Calculated properties

compound, space group, theory, remark, alloy formation enthalpy from the I4/mmm parent compounds TaPt8 and TaAg8 [meV per atom]
TaAg5Pt3, #44, PBEsol, doubtful: the cell and its end members may not have kept one structure, -74.45
TaAg6Pt2, #71, PBEsol, doubtful: the cell and its end members may not have kept one structure, 34.26